DFT results

## TaWMo3 [Cm], -2.4% biaxial strain in the (001) plane
DFT-PBEsol results
volume per atom: 15.5 Å^3/atom

## Nb4Ni3Ir5 [Pm, No. 6]
DFT-PBEsol results
volume per atom: 14.4 Å^3/atom

## Cs2FeF5 [P4/mmm, No. 123]
B1WC results
max. atomic spin moment ms: 4.248 μ_B

## CeRhCoSnSi [Imm2, No. 44]
SevenNet-0 (machine-learned potential) results
G_Hill: 24.75 GPa
E_VRH: 68.16 GPa
Voigt-Reuss-Hill Poisson ratio ν_VRH: 0.377
vL (polycrystal): 3.971 km/s
transverse sound velocity vt of the polycrystalline aggregate: 1.765 km/s
Debye temperature from elastic wave velocities: 223.2 K